We ran HSE06 + transition-state theory with a kT/h prefactor on a Ge dangling bond (backed by two Si and one Ge) near the interface of SiO2 on relaxed Si0.75Ge0.25(001) (1.4 Å into the Si0.75Ge0.25 from interface 1, total charge +1, reaction: Ge-H + H in a bond of the channel → bare Ge + H2) (remark: one path at one site in one model; the reactants have a lower arrangement; this method missed its lab check) and found that its decadic logarithm of the forward rate constant in 1/s, corrected for zero-point energy, at 125 °C is 4.4 and its decadic logarithm of the forward rate constant in 1/s, corrected for zero-point energy, at 400 °C is 8.1.

When an O atom (bonded to 1 Ga and 2 Zn; 3.45 Å from the defect) at an O vacancy with one H 2.1 Å away (charge +1; as H on metal; the missing O was bonded to 3 Ga; the metals nearest to the vacant site are Ga at 1.9 Å, Ga at 2.2 Å, Ga at 2.4 Å, Zn at 2.6 Å and Zn at 2.7 Å) in amorphous Ga-Zn mixed oxide with a molar Ga-to-Zn ratio of 1:2 is calculated with r²SCAN (remark: not checked against measurements; a learned potential made the glass; without the cell's charged background, about 0.2 eV higher per unit of positive charge; with the core hole its sign may differ), the O 1s BE shift (initial state only) vs. mean O BE of the defect-free film is -0.31 eV and the initial-state chemical shift of the O 1s XPS binding energy from the same atom's defect-free value is -0.30 eV.